r²SCAN+SOC run on V₂AlC MAX phase (P6₃/mmc, no. 194) finished: N(E) within ~0.4 eV of EF = 0.522 states/eV per atom
hybrid DFT (HSE06) run on Nb (P6₃/mmc, no. 194) finished: calculated band-gap energy = 0.00 eV [lab value: Nb (phase not stated): band gap 0 eV (a metal, no gap)]